First-principles data

RbMgAs₃O₆ [No. 146] by GGA-PBEsol => mean electron effective mass 0.95 electron masses
AlGa₃Sb₃P [No. 160] by r²SCAN => mean electron effective mass 0.16 electron masses
BiInSb₂S₆ [No. 160] by rVV10 => mean electron effective mass 0.21 electron masses
Rb₂YScSe₃S [No. 6] by GGA-PBEsol (remark: doubtful) => mean electron effective mass 0.59 electron masses